Simulation summary

Ba3O2Se (space group P-3m1), on the lattice of Sr3O2Se by HSEsol → theoretical smallest direct gap 2.165 eV
CdIn4O8Zn (space group F-43m) by MS2 (remark: doubtful: it includes the strain energy of another functional's geometry) → E_f -1.51 eV per atom